Computed values

r²SCAN-L predicts that a neutral vacant Si site (site 2 of 2) in Ti2Si in P31m (27-atom cell, Si-rich) (remark: doubtful: it includes the strain energy of another functional's geometry) has a formation energy of 3.50 eV.
r2SCAN predicts that a neutral vacant Nb site (site 3 of 3) in TaNb2C3 in C2/m (36-atom cell, from the pure elements) has a formation energy of 4.10 eV.
PBEsol predicts that a neutral vacant Ge site (site 1 of 6) in SnGe6 in R-3m (42-atom cell, Ge-rich) has a formation energy of 0.98 eV.
r²SCAN+D3(BJ) gives the neutral Al self-interstitial in AgAl6 in R-3m (28-atom cell, Ag-rich) a formation energy of 4.28 eV.